Computed values

With PBEsol+SOC, we obtain for a freestanding sheet of ordered Ga0.5Al0.5Te (in-plane εxx = εyy = -1.6%) (remark: doubtful) an electron affinity χ of 3.7 eV.
Calculations on a freestanding sheet of ordered InSe0.5S0.5 (uniaxial strain of +4.8% parallel to the shortest primitive vector) with PBE (remark: doubtful) yield an electron affinity χ of 4.8 eV.
Calculations on a freestanding sheet of ordered W0.5Mo0.5O3 with PBEsol (remark: doubtful) yield an electron affinity χ of 7.9 eV.
With PBE+D2, we obtain for a sheet of GeSb2S4 (remark: doubtful) an electron affinity χ of 5.9 eV.
Calculations on a freestanding sheet of ordered GaSe0.5S0.5 with PBE+D3(BJ) (remark: doubtful) yield an electron affinity χ of 4.0 eV.
With rVV10, we obtain for a freestanding sheet of SnSb2Se2Te2 (remark: doubtful) an electron affinity χ of 4.5 eV.
With PBE, we obtain for a freestanding sheet of GeS (remark: doubtful: it relaxed to a cell whose proportions differ from the given one's by over 8%) an electron affinity χ of 3.5 eV.
With PBE0@PBE, we obtain for a freestanding sheet of lead oxide (PbO) (uniaxial strain of +1% parallel to the shortest primitive vector) an electron affinity χ of 1.6 eV.
With HSE06@PBE, we obtain for a sheet of Sn2STe an electron affinity χ of 3.3 eV.
With AM05, we obtain for a freestanding sheet of molybdenum telluride (MoTe2) an electron affinity χ of 3.7 eV.
Calculations on a freestanding sheet of ordered In0.5Ga0.5Se with PBEsol (remark: doubtful) yield an electron affinity χ of 4.4 eV.
With HSE06@PBE, we obtain for a freestanding sheet of ordered SnS0.5Se0.5 (uniaxial strain of +1.2% parallel to the shortest primitive vector) an electron affinity χ of 3.3 eV.